r2SCAN+rVV10 predicts that tetragonal (P42/nmc) Hf0.5Zr0.5O2 with Al on 6.25% of the cation sites and compensating vacancies on 1.56% of the O sites (clamped to the polar phase's (001) plane at 0% biaxial strain, in its own lowest orientation, one quasi-random Hf15Zr15Al2O63 cell) (remark: the tetragonal cell is distorted, and is tetragonal only on average) has an effective CN of Al of 4.0, a mean bond length of aluminum atoms of 1.806 Å, an effective CN of Hf of 6.1, a mean bond length of hafnium atoms of 2.108 Å, an effective CN of Zr of 6.7 and a mean bond length of zirconium atoms of 2.152 Å. r2SCAN+rVV10 gives P21/c-phase Hf0.5Zr0.5O2 with 6.25% of cation sites Al, 6.25% of cation sites Sc and 3.12% of O sites vacant to compensate charge (stress-free, one quasi-random Hf14Zr14Al2Sc2O62 cell) an effective CN of Al of 5.1, a mean bond length of aluminum atoms of 1.915 Å, an effective CN of Hf of 6.5, a mean bond length of hafnium atoms of 2.116 Å, an effective CN of Zr of 6.6 and a mean bond length of zirconium atoms of 2.133 Å. r2SCAN+rVV10 gives t-phase (P42/nmc) HfO2 with Al and Ce dopants on 6.25% and 3.12% of the cation sites and compensating vacancies on 1.56% of the O sublattice (stress-free, one quasi-random Hf29Al2CeO63 cell) (remark: the tetragonal cell is distorted, and is tetragonal only on average) an effective CN of Al of 4.0, a mean bond length of aluminum atoms of 1.790 Å, an effective CN of Hf of 6.5, a mean bond length of hafnium atoms of 2.126 Å, an effective CN of Ce of 7.1 and a mean bond length of cerium atoms of 2.286 Å. r2SCAN+rVV10 gives vacancy-compensated Al-doped Hf0.5Zr0.5O2 (monoclinic, P21/c) with 12.5% Al on cation sites and 3.12% vacancies on O sites (clamped to the polar phase's (001) plane at -2% biaxial strain, in its own lowest orientation, one quasi-random Hf14Zr14Al4O62 cell) an effective CN of Al of 5.5, a mean bond length of aluminum atoms of 1.908 Å, an effective CN of Hf of 6.4, a mean bond length of hafnium atoms of 2.097 Å, an effective CN of Zr of 6.4 and a mean bond length of zirconium atoms of 2.116 Å. r2SCAN+rVV10 gives t-phase (P42/nmc) HfO2 with Al and Si dopants on 6.25% and 3.12% of the cation sites and compensating vacancies on 1.56% of the O sublattice (stress-free, one quasi-random Hf29Al2SiO63 cell) (remark: the tetragonal cell is distorted, and is tetragonal only on average) an effective CN of Al of 4.8, a mean bond length of aluminum atoms of 1.865 Å, an effective CN of Hf of 6.5, a mean bond length of hafnium atoms of 2.124 Å, an effective CN of Si of 4.0 and a mean bond length of silicon atoms of 1.638 Å. r2SCAN+rVV10 gives AlN:La (8.33 cat%), layered hexagonal structure with the layers fixed flat (clamped to the wurtzite phase's (0001) plane at -1% biaxial strain, one quasi-random Al44La4N48 cell) an effective CN of Al of 3.4, a mean bond length of aluminum atoms of 1.821 Å, an effective CN of La of 3.4, a mean bond length of lanthanum atoms of 2.242 Å, an effective CN of N of 3.2 and a mean bond length of nitrogen atoms of 1.820 Å. r2SCAN+rVV10 gives AlN:Lu (8.33 cat%), layered hexagonal structure with the layers fixed flat (clamped to the wurtzite phase's (0001) plane at +1% biaxial strain, one quasi-random Al44Lu4N48 cell) an effective CN of Al of 3.7, a mean bond length of aluminum atoms of 1.855 Å, an effective CN of Lu of 4.6, a mean bond length of lutetium atoms of 2.110 Å, an effective CN of N of 3.6 and a mean bond length of nitrogen atoms of 1.864 Å. r2SCAN+rVV10 predicts that wurtzite AlN with La on 33.3% of the cation sites ((0001) film at 0% biaxial strain, one quasi-random Al32La16N48 cell) has an effective CN of Al of 3.9, a mean bond length of aluminum atoms of 1.930 Å, an effective CN of La of 4.0, a mean bond length of lanthanum atoms of 2.372 Å, an effective CN of N of 3.0 and a mean bond length of nitrogen atoms of 1.955 Å. r2SCAN+rVV10 predicts that AlN:Hf with compensating cation vacancies, layered hexagonal with the layers fixed flat, cation-site fractions 6.25% Hf and 2.08% vacant (stress-free, one quasi-random Al44Hf3N48 cell) has an effective CN of Al of 4.5, a mean bond length of aluminum atoms of 1.944 Å, an effective CN of Hf of 4.9, a mean bond length of hafnium atoms of 2.065 Å, an effective CN of N of 4.4 and a mean bond length of nitrogen atoms of 1.951 Å. r2SCAN+rVV10 gives wurtzite AlN with Ca on 8.33% of the cation sites and V on 4.17% of the cation sites (stress-free, one quasi-random Al42Ca4V2N48 cell) an effective CN of Al of 3.9, a mean bond length of aluminum atoms of 1.896 Å, an effective CN of Ca of 4.0, a mean bond length of calcium atoms of 2.234 Å, an effective CN of V of 3.7 and a mean bond length of vanadium atoms of 1.812 Å. r2SCAN+rVV10 gives layered hexagonal (held flat) Al0.67Sc0.33N with B on 16.7% of the cation sites (clamped to the wurtzite phase's (0001) plane at 0% biaxial strain, one quasi-random Al24Sc16B8N48 cell) an effective CN of Al of 3.5, a mean bond length of aluminum atoms of 1.870 Å, an effective CN of Sc of 4.2, a mean bond length of scandium atoms of 2.073 Å, an effective CN of B of 2.6 and a mean bond length of boron atoms of 1.446 Å. r2SCAN+rVV10 predicts that wurtzite Al0.75Sc0.25N with Mg on 4.17% of the cation sites and O on 4.17% of the anion sites (stress-free, one quasi-random Al34Sc12Mg2N46O2 cell) has an effective CN of Al of 4.0, a mean bond length of aluminum atoms of 1.899 Å, an effective CN of Sc of 4.0, a mean bond length of scandium atoms of 2.072 Å, an effective CN of Mg of 4.0 and a mean bond length of magnesium atoms of 2.048 Å. r2SCAN+rVV10 predicts that oxygen-doped wurtzite Al0.83Sc0.17N (6.25% of the anion sites) with 2.08% compensating cation vacancies (stress-free, one quasi-random Al39Sc8N45O3 cell) has an effective CN of Al of 4.0, a mean bond length of aluminum atoms of 1.892 Å, an effective CN of Sc of 4.0, a mean bond length of scandium atoms of 2.061 Å, an effective CN of N of 3.8 and a mean bond length of nitrogen atoms of 1.913 Å. r2SCAN+rVV10 predicts that Al0.75Sc0.25N in the wurtzite structure with 2.08% C and 2.08% O anion substitution (stress-free, one quasi-random Al36Sc12CN46O cell) has an effective CN of Al of 4.0, a mean bond length of aluminum atoms of 1.902 Å, an effective CN of Sc of 4.0, a mean bond length of scandium atoms of 2.080 Å, an effective CN of N of 3.8 and a mean bond length of nitrogen atoms of 1.928 Å. r2SCAN+rVV10 predicts that magnesium- and titanium-codoped wurtzite Al0.67Sc0.33N, with 2.08% and 2.08% of cation sites occupied, respectively (stress-free, one quasi-random Al30Sc16TiMgN48 cell) has an effective CN of Al of 4.0, a mean bond length of aluminum atoms of 1.906 Å, an effective CN of Sc of 4.0, a mean bond length of scandium atoms of 2.075 Å, an effective CN of Mg of 4.0 and a mean bond length of magnesium atoms of 2.061 Å. r2SCAN+rVV10 gives beryllium- and silicon-codoped wurtzite AlN, with 16.7% and 16.7% of cation sites occupied, respectively (stress-free, one quasi-random Al32Be8Si8N48 cell) an effective CN of Al of 3.9, a mean bond length of aluminum atoms of 1.875 Å, an effective CN of Be of 3.6, a mean bond length of beryllium atoms of 1.780 Å, an effective CN of Si of 3.9 and a mean bond length of silicon atoms of 1.761 Å.